crystal & system & functional & remark & overall energy barrier for the domain wall to pass the defect, easier direction [eV] & overall activation energy for the domain wall to cross the defect, harder direction [eV] \\
\hline
Al in place of Hf paired with a vacancy of O at the head-to-tail 90° domain wall on (011) in polar orthorhombic (Pca21) HfO2 & a twin that exchanges b and c, by the operation (a,c,b), charge +1, defect at (0.5, 0, 0.5) and (0.25, -0.25, 0.75) of the non-polar parent's cell, 3-fold O site, one defect per 74 Å² of wall, wall moving with oxygen staying in its cation tetrahedron & r2SCAN on r2SCAN+rVV10 geometries & not checked against measurements; the periodic cell distorts the wall's potential step; the wall slides freely from some places; only estimated from the clean wall's barrier; uncorrected for its images' field, which can attract the wall & 0.500 & 1.430 \\